Calculated properties

PBE+D3(BJ) predicts that TiSn2S5Se in No. 156 (uniaxially strained by +2.25% along [0001]) has a mean transverse strain ε_trans of -0.175 %.

PBE predicts that CaTi4S8 in R-3m (+2% uniaxial strain along [11-20]) has a mean transverse strain ε_trans of -0.472 %.

LDA predicts that GaAlN2 in No. 156 (uniaxially strained by -0.75% along [11-20]) has a mean transverse strain ε_trans of 0.186 %.

PBE gives SnSi5C3Ge3 in No. 156 (uniaxially strained by -1% along [0001]) a mean transverse strain ε_trans of 0.180 %.

PBEsol predicts that α-Si3N4 in No. 159 (uniaxially strained by +0.5% along [1-100]) has a mean transverse strain ε_trans of -0.122 %.

r²SCAN gives MgTaNbO6 in No. 113 (uniaxially strained by -2.4% along [001]) a mean transverse strain ε_trans of 0.723 %.

PBEsol gives GaAl3O6 in R3 (+4.5% uniaxial strain along [0001]) a mean transverse strain ε_trans of -0.808 %.

r²SCAN predicts that Hf2WMo3N6 in No. 156 (uniaxially strained by -1.6% along [0001]) has a mean transverse strain ε_trans of 0.540 %.

PBE gives TiMoCN in P3m1 (+1% uniaxial strain along [0001]) a mean transverse strain ε_trans of -0.374 %.

PBEsol predicts that HfNbSi2C4 in No. 156 (uniaxially strained by -1.5% along [0001]) has a mean transverse strain ε_trans of 0.470 %.

r²SCAN gives VWCN in R3m (+2% uniaxial strain along [0001]) a mean transverse strain ε_trans of -0.448 %.

PBEsol predicts that Na3Li2F5 in No. 166 (uniaxially strained by +1.5% along [0001]) has a mean transverse strain ε_trans of -0.358 %.